| Formula | Symmetry | System | Theory | Remark | Theoretical direct band gap [eV] | experiment |
|---|---|---|---|---|---|---|
| Cd5S2SeTe2 (010) | Cm | t_film = 6.5 Å | HISS+SOC | - | 2.595 | - |
| ZnSeF | C2 | - | PBEsol | - | 1.544 | - |
| CuBiS2 | Fdd2 | - | HISS | - | 1.305 | CuBiS2 (Pnma): band gap 1.65 eV |
| Ca2ZnO3 | Immm | - | HSE06 | - | 4.667 | - |
| KRhSe2 | P-3m1 | - | r²SCAN+rVV10 | - | 1.282 | - |
| OsSbTe (100) | P21/c | t_film = 12.1 Å | HSE06 | - | 0.625 | - |
| InGa3P3As | R3m | - | HSE06 | - | 1.122 | - |
| NaAuI3 | C2/m | - | r2SCAN | - | 0.633 | - |
| MgHg2SSe2 (100) | Cmc21 | t_film = 12.7 Å | HSE12 | - | 2.287 | - |
| Y2VAsO8 (100) | I-4m2 | t_film = 3.5 Å | PBEsol | - | 3.713 | - |
| SrCeN2 (11-20) | R-3m | t_film = 10.8 Å | r2SCAN | - | 1.134 | - |
| AuAsTe (001) | C2/m | t_film = 13.1 Å | HSE06 | doubtful | 1.191 | - |